Calculated properties

We ran r2SCAN + Landauer transport on the Ru-on-Al substitutional defect at a CsCl-type RuAl asymmetric grain boundary (Σ27, 35.4°, (1 -4 1)/(-11 -4 5)) (3.53 antisite defects per nm², lowest-energy structure found) (remark: this method missed its lab check on pure metals' clean boundaries; includes any change in the boundary's own structure; without spin, though a magnetic state lies lower) and found that its specific resistance added to the clean boundary's is 0.115 fΩ m².
We ran r2SCAN+rVV10 on AP-stacked bilayer PtSe₂ along the sliding path from AbC AcB to AbC BaC (stacking sequence read from the bottom up, capital letters denote anions) (remark: this method missed its lab check) and found that its width of a shear domain wall (Frenkel-Kontorova model) is 3.13 nm.
We ran LAK on r2SCAN geometries on an H atom (of a hydroxyl; nearest O at 0.979 and 1.98 Å; its O has In at 2.12 Å (which has 5 O), In at 2.40 Å (5 O)) at interstitial H (charge +1; as a hydroxyl; nearest metals In at 2.6 Å, In at 2.6 Å, In at 3.0 Å, Ga at 3.0 Å and Zn at 3.3 Å) in InGaZnO₄ in a low-density amorphous state at 4.75 g/cm³ (remark: such values missed their lab check, which had only other elements; a learned potential made the glass) and found that its quadrupole coupling C_Q of ²H is 0.255 MHz and its field-gradient asymmetry η is 0.05.
When gaseous V(OMe)2 (name: dimethoxovanadium) is calculated with ωB97M-V without VV10//ωB97X-D3(BJ), the dipole moment is 0.02 D.
When the hydrolysis of a silicon nitride cage cluster (Si₄(NH)₆, SiH-NH at the reacting corner, H at the others) at that corner's Si–N bond in water with assistance from H₃PO₄ (3 additional explicit H₂O, etchant at 1 mol L⁻¹, associative reaction path) is calculated with ωB97M-V/SMD//B3LYP-D4 (remark: this method missed its lab check), the electronic energy of the reactant complex relative to the separated reactants is -61.9 kJ/mol, the electronic energy of the intermediate relative to the separated reactants (adduct) is -79.7 kJ/mol, the electronic energy of the second transition state relative to the separated reactants (Si-N breaks and H transfer) is -77.8 kJ/mol and the electronic energy of the product complex relative to the separated reactants is -178.8 kJ/mol.
We ran transition-state theory with Eckart tunneling on ωB97M-V//ωB97X-D3(BJ) on the protonolysis reaction SiF₄(g) + N₂H₄(g) → SiF₃NHNH₂(g) + HF(g) (remark: this method missed its lab check on rates) and found that its log10 of the reaction probability per collision (100 °C, high-pressure limit) is -18.4, its log10 of the reaction probability per collision (200 °C, high-pressure limit) is -15.5, its log10 of the reaction probability per collision (300 °C, high-pressure limit) is -13.5 and its log10 of the reaction probability per collision (400 °C, high-pressure limit) is -12.1.
When a Zn atom (neighbours O at 1.89, 1.92 and 1.97 Å; nearest metal Zn at 2.69 Å; 2.05 Å from the defect) at an O vacancy holding one H (charge 0; as H on metal; the missing O was bonded to 2 In and 2 Zn; nearest metals In at 1.9 Å, Zn at 2.0 Å, Zn at 2.2 Å, In at 2.7 Å and Zn at 3.5 Å) in amorphous In-Ga-Zn oxide (In:Ga:Zn = 1:1:2) is calculated with r2SCAN meta-GGA (remark: a learned potential made the glass; this form is never the stable one in HSE06), the net s spin on the atom (in its PAW sphere) is -0.002 electrons, the net p spin on the atom (in its PAW sphere) is 0.007 electrons and the net d spin on the atom (in its PAW sphere) is 0.015 electrons.
When the reaction Si-OH + NH3 → Si-NH2 + H2O of one molecule with one Si-OH bond in amorphous SiO₂ containing one OH for every six silicon atoms (simulated as Si₃₆O₇₅H₆) (r(Si–O) = 1.61 Å, θ(Si–O–H) = 131°, one bond selected for low E_TS, attacked Si CN = 4 (O), leaving O CN = 1 (H) + 1 (Si)) is calculated with r2SCAN on r2SCAN+rVV10 geometries (remark: barely checked against measurements; the glass is a bond-switching model; other bonds change too; probably about 0.2 eV too low, to judge by coupled cluster on molecules; the highest of 2 saddles), the transition-state energy (relative to the free gas and the empty glass) is 1.06 eV and the activation barrier (from the molecule's lowest state beside the bond) is 1.18 eV.
We ran r2SCAN ΔSCF on r2SCAN+rVV10 geometries on an N atom (in a molecule with no bond to the surface; bonded to 2 C and Sn; accepting an H bond from O; one of 3 alike) of intact adsorbed Sn(NMe2)4 on (101) surface of α-cristobalite SiO₂ with a single-silanol density of 4.9 nm⁻² (areal coverage of 0.61 per square nanometer) (remark: its lab check passed, but had no case like this) and found that its core-level N 1s binding energy (from the vacuum level of the adsorbate-free surface, calibrated to one measured line) is 404.56 eV.
When Gd- and Ta-codoped o-ZrO₂ (Pca2₁), Gd at 12.5% and Ta at 12.5% of the cation sublattice (zero stress, one Zr₂₄Gd₄Ta₄O₆₄ SQS supercell, coherent switching, oxygen moving across the cation planes, Pbcm pathway) is calculated with HSE06 on r2SCAN+rVV10 geometries (remark: 4f levels left out), the calculated band gap (at the transition state) is 5.03 eV.
When the second transition state in the aqueous cleavage of the Si-N bond of Si(NH2)2F-NHSiH3 (a cluster model of silicon nitride) by water (1 further explicit water, in pure water, associative path; at this point: H transfer) is calculated with ωB97M-V/SMD//B3LYP-D4, the Si-N Wiberg bond order (bond to the leaving group) is 0.50, the intrinsic atomic orbital charge on the central Si is 1.82 e and the intrinsic atomic orbital charge on the leaving N is -1.01 e.
When O⁻ production by DEA to gas-phase ReO(NH₂) with Re(NH₂) as the neutral fragment is calculated with r2SCAN-D4//ωB97X-D3(BJ) (remark: not checked against measurements), the thermochemical threshold energy at 0 K is 5.75 eV.
We ran HISS on interstitial H near the interface of Al2O3 on GaN(0001) (2.5 Å into the GaN from interface 1, the Ga face, (0001), of GaN against Al2O3, bonded to 1 N at charge +1, bonded to 2 Ga at charge -1, Fermi level at the VBM of GaN, against H2 molecules) (remark: one site in one model; its depth differs with its charge; not checked against measurements) and found that its formation energy (charge +1) is -1.87 eV.
We ran HSE06-D3(BJ)//r2SCAN+rVV10 on the reaction Y(CH3)* + F* + CH4(g) → Y(CH3)2* + HF(g) at a top Y atom (originally bonded to 8 F) on YF3(010) (1.66 nm² cell) (remark: not checked against measurements) and found that its reaction energy of the ligand's uptake is 2.86 eV.
We ran r2SCAN meta-GGA on a Ga atom (bonded to 4 O; 2.82 Å from the defect) at interstitial H (charge -1; as a hydroxyl; nearest metals In at 2.6 Å, In at 2.7 Å, Zn at 2.8 Å, Ga at 2.8 Å and Zn at 3.2 Å) in a-In–Ga–Zn–O with cation ratio In:Ga:Zn = 2:1:1 (remark: such values missed their lab check; a learned potential made the glass; it may ionize in a larger cell; metals trap two of the electrons, and in HSE06 such forms are almost never as stable as charge +1) and found that its quadrupole coupling C_Q of ⁷¹Ga is -26.0 MHz and its field-gradient asymmetry η is 0.84.
We ran r2SCAN meta-GGA on a substitutional C dopant next to a monovacancy (C_{Si}–V_{Si}) in Si (charge -1, Cs symmetry, local vibrational mode: the 2nd highest of 2) and found that its harmonic wavenumber is 777 cm-1, its harmonic wavenumber (64-site cell, one k-point) is 747 cm-1, its harmonic wavenumber (¹³C in place of ¹²C at the defect's C) is 753 cm-1 and its harmonic wavenumber (³⁰Si in place of ²⁸Si at a Si 1.87 Å from the defect's C) is 774 cm-1.